With r2SCAN meta-GGA, we obtain for orthorhombic Zr₅Al₃C₂ (Cmcm) a formation energy of -0.7 eV atom⁻¹. With r2SCAN+U, we obtain for Mg3TiO4 (P-3m1) a formation energy of -2.9 eV atom⁻¹. Calculations on monoclinic Sr₂Pd₂O₅ (P2₁/c) with r2SCAN meta-GGA yield a formation energy of -1.7 eV atom⁻¹. With DFT (PBEsol), we obtain for Mo2CrB2 (P4/mbm) a formation energy of -0.5 eV atom⁻¹. With HSE06 hybrid DFT, we obtain for orthorhombic MgVSiO₄ (Imma) a formation energy of -2.8 eV atom⁻¹. With r2SCAN+rVV10, we obtain for arsenopyrite-type cobalt diantimonide (ISPIN = 1) a formation energy of -0.1 eV atom⁻¹. In the lab, CoSb2 (P21/c) shows a formation enthalpy of -54 kJ/mol (298 K). Calculations on CuSnO3 (P21/c) with r2SCAN+rVV10 yield a formation energy of -1.4 eV atom⁻¹. With r2SCAN+rVV10, we obtain for Bi8Te7 (C2/m) a formation energy of -0.2 eV atom⁻¹. Calculations on monoclinic CaCl₂F₈ (C2/m) with r2SCAN meta-GGA yield a formation energy of -1.6 eV atom⁻¹. Calculations on trigonal Cd₂SeI₂ (P3̄m1) with r2SCAN+D4 yield a formation energy of -0.7 eV atom⁻¹. Calculations on triclinic AgSc₂O₂(PO₄) (P1̄) with r2SCAN+rVV10 yield a formation energy of -2.9 eV atom⁻¹. With r2SCAN meta-GGA, we obtain for hexagonal strontium fluoride (SrF₂) (P6̄2m) a formation energy of -4.2 eV atom⁻¹. Experimentally, SrF2 (Fm-3m) has a formation enthalpy of -1215 kJ/mol, or -4.198 eV/atom (298 K). With r2SCAN meta-GGA, we obtain for orthorhombic Si₄C₂ON₂ (Pnma) a formation energy of -1.0 eV atom⁻¹. Calculations on Zr2SnO6 (P21/c) with r2SCAN+rVV10 yield a formation energy of -3.2 eV atom⁻¹. With r2SCAN meta-GGA, we obtain for Heusler ScCo₂Ga (ISPIN = 1) a formation energy of -0.3 eV atom⁻¹. Calculations on rhombohedral strontium hexafluorotitanate (SrTiF₆) (R3̄) with r2SCAN meta-GGA yield a formation energy of -3.9 eV atom⁻¹. With r2SCAN+rVV10, we obtain for triclinic rhenium sulfide selenide (ReSeS) (P1̄) a formation energy of -0.6 eV atom⁻¹. With r2SCAN meta-GGA, we obtain for monoclinic Pb₂ScOsO₆ (C2/m) a formation energy of -1.9 eV atom⁻¹. With r2SCAN meta-GGA, we obtain for monoclinic SrZnSn₂ (P2₁/m) a formation energy of -0.5 eV atom⁻¹. With r2SCAN+rVV10, we obtain for orthorhombic CaBi₂ (Cmcm) a formation energy of -0.6 eV atom⁻¹. Calculations on monoclinic Cu₂SiO₅ (P2₁) with r2SCAN meta-GGA yield a formation energy of -1.4 eV atom⁻¹. With r2SCAN meta-GGA, we obtain for monoclinic CaY₂Ag₂O₅ (P2₁/m) a formation energy of -2.6 eV atom⁻¹. Calculations on orthorhombic InGa₂Ge₃ (Amm2) with r2SCAN meta-GGA yield a formation energy of 0.1 eV atom⁻¹. With r2SCAN meta-GGA, we obtain for Cu2Se3 (Fdd2) a formation energy of -0.1 eV atom⁻¹.